First-principles data

| formula | symmetry | system | method | compression modulus [GPa] | lab value |
|---|---|---|---|---|---|
| NiRuGe₂ | P2₁/m | - | PET-OMat-S (machine-learned potential) | 153 | - |
| Ag4Au5Cu | P2/m | - | EAM (force field) | 142 | - |
| Cs₂Rb₂AuBr₂Cl | P2/m | - | PET-OMat-S (machine-learned potential) | 10 | - |
| tungsten(IV) sulfide | Pa3̄ | - | vdW-DF2 | 126 | WS2 (P63/mmc): bulk modulus = 61 GPa |
| silver gallium disulfide | P3m1 | on the lattice of AgAlS2 | r2SCAN | 92 | unstrained AgGaS2 (chalcopyrite, I-42d): bulk modulus = 60 GPa |
| Y4GeBiSe2 | Imma | Imma order with 62% unlike pairs | PET-OMAD-S (machine-learned potential) | 69 | - |
| HfCr2C2 | R-3m | - | MACE-MPA-0 (machine-learned potential) | 202 | - |
| CsYO₂ | P6₃/mmc | at 10 GPa | PET-MAD-S 1.6 (machine-learned potential) | 123 | - |
| PbGeSeO6 | P312 | - | PBEsol | 120 | - |
| Nb4Mo2C3 | P3m1 | - | PET-OMat-S (machine-learned potential) | 226 | - |
| Sc2Rh4GaAl | P4/mmm | - | r2SCAN | 180 | - |
| Pt₅CuSi | P4/mmm | - | SG4 | 246 | - |